crystal, space group, functional, result
LaNiCu4, P-6m2, DFT-r2SCAN, bulk modulus K 118 GPa
Gd4PtSi3, "Pm, no. 6", DFT-r2SCAN, Fermi-level DOS including spin-orbit effects 0.56 per eV per atom
Cs3BaMn2Br9, "P-3m1, no. 164", r²SCAN+U+rVV10, atomic volume 36 Å3/atom
Pt2Zn3, "C2/m, no. 12", DFT-r2SCAN, "plasma energy 6.83 eV; vF,rms 9.15 ×10⁵ m/s; ρλ 9.94 ×10⁻¹⁶ Ω m²; lowest free-carrier plasma energy 5.91 eV; Drude plasma energy (maximum over directions) 7.47 eV; ρλ product along the best axis 8.66 ×10⁻¹⁶ Ω m²"
Na4TiSe4, "C2/c, no. 15", r²SCAN+rVV10, ΔEf -1.3 eV/atom
Mg4Pt2Au3, C2/m, DFT-r2SCAN, ΔEf -0.7 eV/atom
Li2PO2N, "Cmc2_1, no. 36", DFT-r2SCAN, CBM effective mass 0.60 mₑ
KAgRhF6, "P312, no. 149", DFT-r2SCAN, silver site moment 0.10 μB; rhodium site moment 0.51 μB; fluorine site moment 0.04 μB
Ca3LaZn4, "P4/mmm, no. 123", DFT-r2SCAN, C11 81.6 GPa; C12 12.7 GPa; C13 25.6 GPa; C33 68.3 GPa; C44 30.7 GPa; C66 18.2 GPa
ZnFeF4, "Cmmm, no. 65", r²SCAN+U, Curie-Weiss temperature θCW -1.3 K
Y2GaSb, "Cmcm, no. 63", r²SCAN+rVV10, "plasma energy 2.41 eV; vF,rms 4.51 ×10⁵ m/s; ρλ 39.8 ×10⁻¹⁶ Ω m²; lowest free-carrier plasma energy 1.32 eV; Drude plasma energy (maximum over directions) 2.83 eV; ρλ product along the best axis 28.9 ×10⁻¹⁶ Ω m²"
YAsP4, "P2_1/m, no. 11", DFT-r2SCAN, CBM effective mass 0.47 mₑ
TiNbV, "P4/nmm, no. 129", DFT-r2SCAN, Nb quadrupolar coupling constant CQ (absolute value) 1.77 MHz; highest-frequency Nb NQR line 0.295 MHz; EFG tensor eigenvalue Vzz for V 0.34 ×10²¹ V/m²; η of the EFG at V 0.00; V quadrupolar coupling constant CQ (absolute value) 0.429 MHz; highest-frequency V NQR line 0.092 MHz
Eu3P6O6N8, P-3, DFT-r2SCAN, electron DOS mass mde 0.53 mₑ; Nc at 300 K 9.8e+18 per cm³; separation between the lowest conduction band and the next one of the same spin 0.56 eV; opposite-spin CB edge relative to the overall CB minimum 0.42 eV; effective hole mass for density of states calculations 19 mₑ; valence band effective density of states Nv at 300 K 2.1e+21 per cm³
K3YTa2O8, P-3m1, DFT-HSE06, calculated band gap 5.9 eV
BaSrSb2, P-62m, r²SCAN+rVV10, electron DOS mass mde 1.5 mₑ; Nc at 300 K 4.7e+19 per cm³; energy separation to the next conduction band 0.00 eV; hole effective mass 0.61 mₑ; effective hole mass for density of states calculations 0.95 mₑ; valence band effective density of states Nv at 300 K 2.3e+19 per cm³